Crystal, Symmetry, System, Method, Remark, Result
the gas-phase reaction Hf(NEtMe)4 → Hf(NHMe)(NEtMe)3 + C2H4, -, -, ωB97M(2)//PBE0-D3(BJ), not checked against measurements, enthalpy of reaction at 298 K 80.7 kJ/mol
gas-phase reaction ZnCl(NEtMe) → Zn(NEtMe) + Cl, -, -, PBE0-D3(BJ), -, "BDE_298 443.2 kJ/mol; ΔS(298 K, 1 bar) for the reaction 134 J/(mol K)"
α-alumina, -, "interstitial Cu atom, charge +2, spin 1/2, about Ci symmetry, nucleus: O with 4 Al at 1.91 to 2.07 Å and 1 Cu at 1.93 Å, 1.93 Å from the atom with the most spin, mean of 4 alike", DFT-HSE06, -, p-orbital spin population in the atom's PAW sphere 0.064 electrons
BOC(CH3)(CHC(CH3)(O)) on Ir(211), -, -, rev-vdW-DF2, this method missed its lab check, "E_form using BH3, H2O, CH4 and H2 gases as references 0.79 eV"
β-silicon nitride, #176, "defect pair of a C-on-N substitution and a C-on-Si substitution, charge +2, spin 1/2, on the N site with 3 Si at a mean 1.73 Å, about Cs symmetry, nucleus: N with 1 C at 1.36 Å and 2 Si at 1.80 to 1.86 Å, 2.4 Å from the atom with the most spin, mean of 2 alike", DFT-HSE06, -, p-orbital spin population in the atom's PAW sphere 0.014 electrons
Cu(111) (clean surface), -, "isopropoxodimethylaluminium adsorbed on a full inhibitor layer of acetylacetone (enol) (bound by Hacac → C5H7O2* + ½ H2; 2.7 per nm²), A = 1.48 nm² per cell", r2SCAN+rVV10, "the inhibitors move aside, over an unknown barrier", "shortest Al–O distance between the molecule and an inhibitor (Al in the molecule, O in the inhibitor) 1.84 Å; height of the precursor Al atom above the topmost heavy atom of the undisturbed layer 0.5 Å; adsorbate net charge from Bader analysis 0.09 e"
Br_Rh in Rh(110) (site depth 1.2 Å), -, bromine relaxes away from the ideal site, BEEF-vdW on rescaled rev-vdW-DF2 geometries, the same calculation in rev-vdW-DF2 missed its lab check on pure metals, "incorporation energy of Br in place of Rh (Br supplied by gaseous HBr minus ½ H2, displaced atom going to crystalline Rh) -0.48 eV; segregation energy E_seg with respect to the same type of site at a depth of 5.2 Å (negative if this site is favoured) -3.56 eV"
baddeleyite-type hafnium oxide, -, "Co-on-Hf substitution, charge +1, spin 1, about C1 symmetry, nucleus: O with 1 Co at 1.86 Å and 2 Hf at 2.08 to 2.09 Å, 1.86 Å from the atom with the most spin", DD-PBE0 on HSE06 geometries, "a lower, rearranged state exists; the ground state is unsure", Fermi contact hyperfine coupling a_iso of ¹⁷O -1.21 MHz; ¹⁷O anisotropic HFCC A_aniso (A∥ = A_iso + 2A_aniso) 7.11 MHz; C_Q(¹⁷O) -7.53 MHz; atomic spin population (Voronoi partitioning) -0.052 electrons